Calculated properties

| Formula | Case | Theory | Remark | Adsorbate-modified work function [eV] |
|---|---|---|---|---|
| Ru(0001)-(1×1)-H with H in all fcc hollows | intact adsorbed SiH2(NEt2)2, surface coverage 0.63 nm⁻² | r2SCAN on r2SCAN+rVV10 geometries | at best metastable, as a reacted form is lower | 4.05 |
| Mo(110)-(2×1)-O (θ = 1/2, 3-fold hollow sites) | reacted SiH2(NEt2)2 (split into C8H21N2Si (on O) and H (on Mo)), surface coverage 0.55 nm⁻² | r2SCAN on r2SCAN+rVV10 geometries | other products may be lower | 4.35 |